[r2SCAN ΔSCF on r2SCAN+rVV10 geometries] germanium (100) surface (2×1) whose dimers each carry one hydrogen atom and one OH group, with all the groups on the same side of the row, surface Ge atom (bonded to H and 2 Ge, and to O of the adsorbate; 1.5 Å below the adsorbate-free surface's top heavy atom) beside reacted O2 (inserted into a surface Ge-Ge bond), coverage 0.78 per nm² (remark: a 3p hole stands in for the 3d one; other products may be lower): BE(Ge 3d5/2) relative to E_vac of the surface prior to adsorption (single-line experimental calibration) = 34.48 eV, Ge 3d5/2 binding energy shift relative to the substrate peak = 0.64 eV, Ge 3d5/2 BE shift from the substrate line (initial-state part only) = 0.19 eV, final-state contribution to the Ge 3d5/2 core-level shift relative to the substrate peak = 0.45 eV